When CeCrBO5 (space group C2/c) is calculated with r2SCAN+U shifted to the HSE06 gap, the long-wavelength refractive index is 2.31, the electronic dielectric constant is 5.32, the refractive index at 589 nm is 2.57, the optical birefringence (λ → ∞) is 0.367, the double refraction for 589 nm light is 0.611 and the photon energy at which the direct absorption coefficient reaches 1 μm⁻¹ is 1.99 eV. When Na2SrPbBr6 (space group R3) is calculated with r2SCAN+rVV10 shifted to the HSE06 gap, the long-wavelength refractive index is 1.85, the electronic dielectric constant is 3.44, the refractive index at 589 nm is 1.91, the optical birefringence (λ → ∞) is 0.019, the double refraction for 589 nm light is 0.021 and the reciprocal dispersive power is 22. We ran r2SCAN shifted to the HSE06 gap on CaMgO6Si2 (space group C2/c) and found that its long-wavelength refractive index is 1.60, its electronic dielectric constant is 2.56, its refractive index at 589 nm is 1.61, its optical birefringence (λ → ∞) is 0.017, its double refraction for 589 nm light is 0.017 and its reciprocal dispersive power is 73. As measured, CaMgO6Si2 (C2/c) has a refractive index of 1.67 (diopside, at 589 nm, single listed index) and a size of the birefringence of 0.031 (diopside, at 589 nm). When the potassium iron indium hydride KFeInH6 (space group P312) is calculated with r2SCAN shifted to the HSE06 gap, the long-wavelength refractive index is 1.96, the electronic dielectric constant is 3.84, the refractive index at 589 nm is 2.03, the optical birefringence (λ → ∞) is 0.247, the double refraction for 589 nm light is 0.297 and the reciprocal dispersive power is 18.